First-principles data

Q: What does r²SCAN give for an O atom (bonded to 4 In at 2.08 to 2.29 Å) in amorphous In-Zn oxide (In:Zn = 1:1) (defect-free, quenched sample 3) (remark: such values missed their lab check; a learned potential made the glass)?
A: The ¹⁷O quadrupolar coupling constant C_Q is 1.77 MHz and the EFG asymmetry parameter η is 0.78.

Task: estimate the r²SCAN+rVV10 result for a free-standing (101) slab of tetragonal (P42/nmc) Hf0.5Zr0.5O2 with 5 cation layers (Miller indices referred to a 3.6 × 3.6 × 5.2 Å cell, alternating Hf and Zr planes, 2 O each replaced by 2 F per surface per 45 Å² cell) (remark: not checked against measurements).
Answer: cation layer 1 effective coordination number (layers numbered from the higher-vacuum-level side) 5.4, cation layer 2 effective coordination number (layers numbered from the higher-vacuum-level side) 6.2, cation layer 3 effective coordination number (layers numbered from the higher-vacuum-level side) 6.4, cation layer 4 effective coordination number (layers numbered from the higher-vacuum-level side) 6.3 and cation layer 5 effective coordination number (layers numbered from the higher-vacuum-level side) 5.4

Q: What does scalar-relativistic ωB97M-V give for an isolated pair of neutral Ga and Sb atoms (lowest electronic state found, head-on collision, by centre-of-mass energy) (remark: not checked against measurements)?
A: The minimum approach distance at an energy of 1000 eV is 0.644 Å and the minimum approach distance at an energy of 3000 eV is 0.4609 Å.

Q: What does r²SCAN give for interstitial Pd in HfO2 [Pca21]?
A: The shortest Pd–O bond length, q = +4 is 1.95 Å, the shortest Pd–O bond length, q = +2 is 1.95 Å, the shortest Pd–O bond length, q = +1 is 2.04 Å, the shortest Pd–O bond length, q = 0 is 2.16 Å, the shortest Pd–O bond length, q = -2 is 2.31 Å and the shortest Pd–O bond length, q = -3 is 2.33 Å.

Task: estimate the r²SCAN result for a-SiOₓ with x = 1.5 and one extra Sn atom (total cell charge +2, mean over cells of the lowest-energy site) (remark: the glass is a bond-switching model).
Answer: N↑ − N↓ 0 μB

Q: What does PBE0-D3(BJ)//ωB97X-D3(BJ) give for the gas-phase dissociative ionization e⁻ + Mg(NH2)(OiPr) → Mg(NH2) + OiPr⁺ (rearranged) + 2 e⁻ (remark: not checked against measurements)?
A: The thermodynamic threshold (T = 0 K) is 9.54 eV.

Q: What does r²SCAN+rVV10 give for the noncentrosymmetric orthorhombic Pca2₁ polymorph of Hf0.25Zr0.75O2 (fully relaxed (zero stress), one Zr24Hf8O64 SQS realization, single ferroelectric domain, Voigt axes 1 ∥ long lattice vector and 3 ∥ P counted from fluorite) (remark: not checked against measurements)?
A: The e33 is -1.59 C/m², the e31 is -1.64 C/m², the e32 is -1.78 C/m², the e15 is -0.25 C/m² and the e24 is 0.71 C/m².

Task: estimate the harmonic transition-state theory on rev-vdW-DF2 result for the reaction Sc(CH3NCH2)(N(CH3)2)2* → Sc(N(CH3)2)2* + CH3NCH2* on Al/Sc-terminated Al3Sc(111) (remark: this method missed its lab check on barriers).
Answer: log10 of the rate constant of the forward reaction in s⁻¹ at 200 °C 8.5, log10 of the rate constant of the forward reaction in s⁻¹ at 300 °C 9.3, log10 of the rate constant of the forward reaction in s⁻¹ at 400 °C 9.9 and log₁₀(k_−1/s⁻¹), reverse step, per site with θ = 1 for each reacting adsorbate, T = 300 °C 7.8

Task: estimate the r²SCAN+rVV10 result for AlN (wurtzite), La content 16.7% of cation sites (film orientation (0001), biaxial strain 0%, one Al40La8N48 SQS, switching path: uniform, via layered hexagonal) (remark: this method missed its lab check; real films switch at far lower fields).
Answer: ideal coercive field from the steepest point of the switching energy profile, forward 42.7 MV/cm and intrinsic coercive field from the maximum slope of the switching path, backward 41.1 MV/cm

Q: What does r²SCAN+rVV10 give for a freestanding GaN thin film with (10-10) orientation and 6 cation layers derived from the wurtzite structure (P63mc) (2×1 supercell, 2 H2O adsorbed on each surface per 33 Å² cell) (remark: not checked against measurements)?
A: The average net cation charge from Bader analysis in cation layer 1 from the surface, mean of both surfaces is 1.68 e, the average net cation charge from Bader analysis in cation layer 2 from the surface, mean of both surfaces is 1.62 e and the average net cation charge from Bader analysis in cation layer 3 from the surface, mean of both surfaces is 1.62 e.

Task: estimate the HSE06 on r²SCAN+rVV10 geometries result for a free-standing (001) slab of tetragonal (P42/nmc) ZrO2 with 6 cation layers (Miller indices referred to a 3.6 × 3.6 × 5.2 Å cell, under +1.5% biaxial strain, clean surfaces) (remark: not checked against measurements; it may have no barrier to the lower form; only metastable; the k-mesh can miss a band edge).
Answer: depth of the bulk conduction band minimum below the mean vacuum level of the two faces 3.19 eV

Q: What does HSE06 on r²SCAN geometries give for Sb-substituted 3C-SiC (F-43m, 1.56% of the C sublattice, dopant concentration 7.6×10²⁰ cm⁻³) (non-SOC calculation, ordered array of neutral impurities, host at its undoped r2SCAN lattice constants) (remark: this method missed its lab check)?
A: The calculated energy gap change of the dopant-free host with an equal number of excess electrons in a homogeneous neutralizing background is -0.034 eV, the Drude effective mass of the pure host with as many conduction electrons on a homogeneous positive background is 0.332 m_0 and the unscreened Drude plasma energy with the dopants replaced by jellium at the same free-electron density is 1.77 eV.

Task: estimate the GGA-PBEsol result for Sb4 cluster on H-terminated Si(111) (one H per top Si atom) (minimum-energy configuration found, non-reacted with the surface) (remark: the same calculation in r2SCAN+rVV10 missed its lab check; rests on an intact structure that is metastable against reacting with the surface; a cluster changed between flat and heaped in this method; the flat form isn't level).
Answer: E_b/n relative to isolated adatoms (positive = attractive) 2.53 eV, detachment energy of one atom to an isolated adatom 4.14 eV and dissociation energy into adsorbed 2-atom and 2-atom clusters 3.41 eV

Q: What does DD-PBE0 on HSE06 geometries give for an oxygen interstitial in indium gallium zinc oxide [P2/m] (Ga and Zn ordered in rows, charge +1, spin 1/2, about Cs symmetry, nucleus: O with 1 Zn at 2.00 Å and 3 In at 2.15 to 2.18 Å, 3.8 Å from the atom with the most spin, mean of 2 alike) (remark: the state is in doubt)?
A: The isotropic ¹⁷O hyperfine constant A_iso is -4.99 MHz, the b(¹⁷O) in A∥ = a + 2b is -4.59 MHz, the ¹⁷O quadrupolar coupling constant C_Q is 0.92 MHz and the net spin within the atom's Voronoi cell is 0.025 electrons.

Q: What does PBE0-D3(BJ)//ωB97X-D3(BJ) give for ZnCl⁻ formation through loss of neutral OH in DEA to gaseous ZnCl(OH) (remark: not checked against measurements)?
A: The thermodynamic threshold (T = 0 K) is 1.91 eV.

Q: What does one-shot HSE06 on r²SCAN+rVV10 orbitals and geometries give for a free-standing (101) slab of tetragonal (P42/nmc) HfO2 with 6 cation layers (indexed on a 3.6 × 3.6 × 5.2 Å cell, bare, doped with 1 Ti for Hf per 45 Å² cell, dopants in the outermost cation layer) (remark: not checked against measurements; includes the doped film's leaving its phase; the k-mesh can miss a band edge)?
A: The depth of the valence band maximum below the vacuum level of the face near the dopants is 8.03 eV, the ionization energy at the surface far from the dopants is 5.61 eV, the electron affinity (E_vac − E_C), near-dopant face is 4.16 eV, the EA (far face) is 1.74 eV and the calculated energy gap (counting any surface states) is 3.87 eV.